Calculations on the (001) face of Ru3Rh2CoAl6 (Immm, orthorhombic) (12.5 Å slab) with N12 yield a work function Φ of 4.53 eV.

With TM, we obtain for the (11-20) face of MgScAu2Si2 (P-6m2, hexagonal) (8.4 Å slab) a work function Φ of 4.30 eV.